InF₃(01-12) surface, reaction In* + 3 F* + SiI4(g) → In vacancy + InF2I(g) + SiFI3(g) at a top In atom (originally bonded to 6 F), lateral cell area of 1.17 nm² | ωB97M-V//r²SCAN+rVV10 (remark: r2SCAN+rVV10 missed its lab check on which materials etch) | energy change of the overall reaction per etched atom: 3.25 eV
gas-phase dissociative electron attachment e⁻ + BCl2(SMe) → BCl(SMe) + Cl⁻ | r²SCAN-D4//ωB97X-D3(BJ) (remark: not checked against measurements) | thermodynamic threshold energy at 0 K: 1.33 eV
pristine (111) facet of Au, ordered monolayer of the thiol C4H10S (R-SH → RS* + ½ H2, R = butyl), 3.92 molecules/nm², 2 per cell | rev-vdW-DF2 (remark: this kind of calculation missed its lab check; without the metal adatoms that real thiolates bind; such changes were mostly too negative; without the herringbone reconstruction) | ΔWF upon coating: -1.34 eV
CH₃OH(a) → CH₃(a) + OH(a) on the rhodium (111) surface | harmonic transition-state theory on optB88-vdW//rev-vdW-DF2 (remark: the same calculation in rev-vdW-DF2 missed its lab check on barriers) | log₁₀ of the forward rate constant kf (s⁻¹) at 200 °C: -5.7 | log₁₀ of the forward rate constant kf (s⁻¹) at 300 °C: -2.4 | log₁₀ of the forward rate constant kf (s⁻¹) at 400 °C: -0.1 | base-10 logarithm of the per-site reverse rate constant in s⁻¹ at 300 °C and unit coverages: -3.8 | log10 of the reaction probability per gas-surface collision at 300 °C: -12.8
bare W(110), reaction AlMe2(OiPr) → AlC4H10O* + CH3* (AlMe2(OiPr) = isopropoxodimethylaluminium) at a full inhibitor layer of acetylacetone (enol) (bound by Hacac → C5H7O2* + ½ H2; 2.7 per nm²), less one molecule per cell,, 1.48 nm² cell | rev-vdW-DF2//r²SCAN+rVV10 (remark: not checked against measurements; from a constrained structure, not a true saddle) | transition-state energy relative to the separated reactants: -2.22 eV | TS energy on the inhibited surface relative to that on the uninhibited surface, each at its best site: 0.33 eV
hydroxylated monoclinic HfO2(-111), with 2.3 terminal OH and 2.3 bridging OH per nm², surface Hf atom (bonded to 6 O, and to Br of the adsorbate; 1.5 Å below the adsorbate-free surface's top heavy atom) beside the adsorbed product of the step O-HfBr3* + H2O → O-HfBr2(OH)* + HBr (earlier: HfBr4 binds at O-H and loses Br as HBr), coverage 0.76 per nm² | PBEsol ΔSCF on r²SCAN+rVV10 geometries (remark: its lab check passed, but had no case like this; its calibration, in a metal, may not carry over; the product may have lower forms; less sure for a transition metal in a compound) | Hf 4f7/2 binding energy (referenced to the vacuum level of the adsorbate-free surface, calibrated to one measured line): 21.44 eV
aqueous oxidation of the Si-Si bond of Si(SiH3)(CH3)(OH)-SiH3 (a cluster model of silicon with carbon) by H2O2, 3 additional explicit water molecules, 1 M etchant, stepwise oxidation | r²SCAN-D4/SMD//B3LYP-D4 (remark: this method missed its lab check; the change with temperature is unreliable) | log10 of the Eyring rate constant per bond (s⁻¹) at 80 °C and 1 M etchant: -2.0
Si-I, complex formed by a H interstitial and a substitutional In impurity, most stable geometry for each charge state | HSE06 | Ω_rel at q = 0: 18.7 Å3 | lowest (most negative or least positive) strain derivative of the formation energy among defect orientations, (001) biaxial tension, q = 0: -151 meV/% | biaxial strain coefficient of the defect formation energy ((001) plane, tensile positive), highest value over all orientations, charge state 0: -131 meV/% | strain sensitivity of the defect formation energy under [110] uniaxial tensile stress, signed minimum over orientations (q = 0): -78 meV/% | strain derivative of the defect formation energy for uniaxial stress along [110] (tensile strain positive), charge state 0, maximum over defect orientations: -54 meV/%